Calculations on tetragonal Cu3Al [I4/mmm, tetragonal] (lattice parameters set to Co3Al values) with HSE yield a near-Fermi-level density of states (DOS, window half-width ≈ 0.2 eV) of 0.213 states/eV per atom and an average Fermi velocity of 14.71 10⁵ m/s.
With HSE, we obtain for monoclinic Pt4Au [C2/m, monoclinic] an E_form of 0.02 eV atom⁻¹.
With r²SCAN, we obtain for orthorhombic ordered Ba0.5Ca0.5BiO2I [Amm2, orthorhombic] (+3% isotropic strain within the (001) plane) a lowest ω_opt(Γ) (< 0 if imaginary) of 40.56 cm^-1, a mean electronic dielectric constant ε∞ of 4.538 and a n∞ (orientational average) of 2.130.
Calculations on monoclinic LiHgI3 [C2/m, monoclinic] with GGA-PBEsol yield an electron band mass of 0.26 m_e.
Calculations on Bi2Cl2I3Br [P1] with r2SCAN+D3(BJ) yield an E_form of -0.95 eV atom⁻¹.
With PET-OMAD-S (machine-learned potential), we obtain for In4GaP2Sb3 [R3m] an E_form of -0.10 eV atom⁻¹.
Calculations on tetragonal MnGaGe [P4/nmm, tetragonal] with HISS yield a near-Fermi-level density of states (DOS, window half-width ≈ 0.2 eV) of 0.250 states/eV per atom, a spin polarization near EF of -2.39 % and a maximum atom-resolved spin moment of 4.287 Bohr magnetons. Measurements on it find an ordered moment of 1.66 μB (Cu2Sb type, for Mn, M(I) site).
With HSE12s, we obtain for hexagonal CaYPt4In2 [P-6m2, hexagonal] a computed electronic band gap of 0.00 eV.
With r²SCAN, we obtain for Ti3NiPd2Ge3 [Amm2] a mean nearest-neighbour (NN) distance of nickel for a coordination number of 4 of 2.372 Å.
With PET-MAD-S 1.6 (machine-learned potential), we obtain for tetragonal ordered Cd0.5Zn0.5SiAs2 [I-4, tetragonal] (+1% isotropic strain within the (100) plane) a volume per atom of 23.0 Å3/atom.
With GGA-PBEsol, we obtain for orthorhombic SnSi2CGe2 [Imm2, orthorhombic] a lowest ω_opt(Γ) (< 0 if imaginary) of 59.35 cm^-1.
Calculations on trigonal Ta5NbCN2 [P3m1, trigonal] with PET-OMat-S (machine-learned potential) yield a volume per atom of 13.7 Å3/atom.
Calculations on monoclinic Zn2HgAsI3 [Pm, monoclinic] with HSE yield a computed electronic band gap of 1.60 eV.
With DFT-LDA, we obtain for rhombohedral ZnSnAsSb [R3m, rhombohedral] a volume per atom of 27.2 Å3/atom.
With LC-ωPBE, we obtain for rhombohedral BeZnSe2 [R3m, rhombohedral] (+3% axial strain in the [0001] direction) a computed lowest direct band-gap energy E_dir of 7.882 eV.
With HSE, we obtain for tetragonal AgCd2BO4 [I-42m, tetragonal] an E_form of -1.30 eV atom⁻¹.
Calculations on rhombohedral Hf2ZnGa3 [R-3m, rhombohedral] with rev-vdW-DF2 yield a near-Fermi-level density of states (DOS, window half-width ≈ 0.2 eV) of 0.405 states/eV per atom.
Calculations on Ba2SnPbO6 [C2/m] (-2% uniaxial strain along [100]) with GGA-PBEsol (remark: without LO-TO splitting) yield a maximum zone-center phonon frequency (no LO-TO splitting) of 671 cm^-1.
With EAM (force field), we obtain for TiNiCuAl [F-43m] (+1% biaxial strain in the (001) plane) a strain energy per atom of -0.051 meV/atom and an average in-plane stress (tensile positive) of -0.004 GPa.
With MACE-MPA-0 (machine-learned potential), we obtain for tetragonal LuAgOSe [P4/nmm, tetragonal] a volume per atom of 18.0 Å3/atom.
Calculations on monoclinic ordered BeCdSe1.5Te0.5 [Pm, monoclinic] with r²SCAN yield a lowest ω_opt(Γ) (< 0 if imaginary) of 22.76 cm^-1.
Calculations on CuInTe2 [I-42d] (-2% uniaxial strain along [100]) with r²SCAN yield a lowest ω_opt(Γ) (< 0 if imaginary) of 50.82 cm^-1.
Calculations on monoclinic La2Ge2S3OCl2 [Pm, monoclinic] with GGA-PBEsol yield a hole conductivity effective mass (directional harmonic mean) of 1.675 m_e.
With SCAN, we obtain for Al5As4Sb [I-4] (-1.6% uniaxial strain along [001]) a computed electronic band gap of 1.50 eV.
With GGA-PBEsol, we obtain for monoclinic CaCu2Sn2 [C2/m, monoclinic] a near-Fermi-level density of states (DOS, window half-width ≈ 0.2 eV) of 0.365 states/eV per atom, an arithmetic mean of the Voigt and Reuss shear moduli of 30.61 GPa, an E_VRH of 80.18 GPa, a Poisson's ratio (Hill) of 0.310, a longitudinal acoustic velocity (polycrystalline average) of 4.133 km/s and a vt (polycrystal) of 2.170 km/s.
Calculations on rhombohedral Ba4N2HBr [R-3m, rhombohedral] (+1.5% isotropic strain within the (0001) plane) with r²SCAN yield an out-of-plane strain ε⊥ for the (0001) orientation of -1.090 %.
Calculations on M'-lutetium tantalate [P2/c, monoclinic] with r²SCAN yield an average Lu-site bond length (6 nearest neighbors) of 2.270 Å.
With HSE06+D3(BJ), we obtain for monoclinic CdBiSbF8 [Cm, monoclinic] (lattice parameters set to MgBiSbF8 values) a computed lowest direct band-gap energy E_dir of 5.805 eV.
With Stillinger-Weber (force field), we obtain for rhombohedral ordered ZnS0.6Se0.2Te0.2 [R3m, rhombohedral] (under biaxial strain of +3% in the (10-10) plane, other dimensions fixed) a lowest ω_opt(Γ) (< 0 if imaginary) of 41.43 cm^-1.
With r²SCAN, we obtain for monoclinic SrCa2Tl2As4 [C2/m, monoclinic] a lowest ω_opt(Γ) (< 0 if imaginary) of 42.10 cm^-1.
Calculations on hexagonal YPtSn [P63mc, hexagonal] with HSE yield an E_form of -1.19 eV atom⁻¹.
Calculations on Au2InScSe3S [P1] with PET-MAD-S 1.6 (machine-learned potential) yield an E_form of -0.73 eV atom⁻¹.